First-principles data

rev-vdW-DF2 gives the reaction RhO(Cp)* → Rh(Cp)* + O* on Rh(100) (remark: the barrier may be far too high, as the path may not begin at the reactant's lowest pose) a d$_{TS}$(Rh-O), breaking bond of 2.33 angstrom, an absolute value of the transition-state imaginary frequency, frozen slab of 178 cm^-1, a net QTAIM charge on the adsorbate in the transition state of -0.81 e and a zero-point energy correction to the forward activation energy of -0.04 eV.